According to r²SCAN+U, Cu2ZnO4 in I41/amd has a shear modulus of 40 GPa and a Young modulus of 106 GPa.
According to r2SCAN, Fe8Rh3Pd in No. 129 (remark: the magnetic order is undecided) has a magnetization M of 2.26 μ_B/atom.